| Crystal | Space group | System | Theory | Calculated widest gap in the density of states around E_F [eV] | Calculated gap between the highest occupied and lowest unoccupied levels [eV] |
|---|---|---|---|---|---|
| Y2Se2HI | Pmm2 | S substituting for Se (10-fold site), 1 in 8 | HSE06@PBE | 1.119 | 1.119 |